{"formula": "Zr3Pd2Zn", "sg": "P4mm", "xc": "DFT-r2SCAN", "d ln M/d ln V": 2.18, "bulk modulus (K) [GPa]": 130}
{"formula": "ZrTi₂", "sg": "No. 63", "xc": "DFT-r2SCAN", "d ln M/d ln V": 22.3, "bulk modulus (K) [GPa]": 88.5}
{"formula": "BaCuAs2O7", "sg": "P21/c", "xc": "DFT-r2SCAN", "d ln M/d ln V": 0.06, "bulk modulus (K) [GPa]": 50.9}
{"formula": "VNi₇", "sg": "No. 187", "xc": "DFT-r2SCAN", "d ln M/d ln V": 5.96, "bulk modulus (K) [GPa]": 224}